Calculated properties

Formula & Symmetry & Functional & Remark & Result \\
\hline
tungsten molybdenum sulfide W$_{2}$MoS$_{6}$ & Cm & r²SCAN+D4 & - & theoretical smallest direct bandgap minus fundamental bandgap of an isolated layer 0.00 eV; single-layer E$_{vac}$ − E$_{VBM}$ (E$_{vac}$ − E$_{F}$ for a metal) 6.00 eV; vacuum level difference across the freestanding monolayer 0.00 eV; theoretical E$_{g}$(monolayer) − E$_{g}$(bulk) 0.67 eV; total magnetic moment per area of an isolated single layer 0 μB per nm² \\
ordered TlI$_{0.5}$Br$_{0.5}$ & Pmma & r²SCAN+rVV10 & - & theoretical smallest direct bandgap minus fundamental bandgap of an isolated layer 0.09 eV; single-layer E$_{vac}$ − E$_{VBM}$ (E$_{vac}$ − E$_{F}$ for a metal) 5.06 eV; vacuum level difference across the freestanding monolayer 0.00 eV; theoretical E$_{g}$(monolayer) − E$_{g}$(bulk) 0.21 eV; total magnetic moment per area of an isolated single layer 0 μB per nm² \\
dysprosium oxychloride & R-3m & r²SCAN+rVV10 & 4f levels left out & theoretical smallest direct bandgap minus fundamental bandgap of an isolated layer 0.33 eV; single-layer E$_{vac}$ − E$_{VBM}$ (E$_{vac}$ − E$_{F}$ for a metal) 8.35 eV; vacuum level difference across the freestanding monolayer 0.00 eV; theoretical E$_{g}$(monolayer) − E$_{g}$(bulk) 0.11 eV; exfoliation energy 13.4 meV Å⁻² \\
YI3 & R-3 & r²SCAN+rVV10 & - & theoretical smallest direct bandgap minus fundamental bandgap of an isolated layer 0.09 eV; single-layer E$_{vac}$ − E$_{VBM}$ (E$_{vac}$ − E$_{F}$ for a metal) 6.84 eV; vacuum level difference across the freestanding monolayer 0.00 eV; theoretical E$_{g}$(monolayer) − E$_{g}$(bulk) 0.24 eV; total magnetic moment per area of an isolated single layer 0 μB per nm² \\
CdSb2S3I2 & C2/m & r²SCAN+rVV10 & - & theoretical smallest direct bandgap minus fundamental bandgap of an isolated layer 0.00 eV; single-layer E$_{vac}$ − E$_{VBM}$ (E$_{vac}$ − E$_{F}$ for a metal) 5.81 eV; vacuum level difference across the freestanding monolayer 0.00 eV; theoretical E$_{g}$(monolayer) − E$_{g}$(bulk) -0.13 eV; total magnetic moment per area of an isolated single layer 0 μB per nm² \\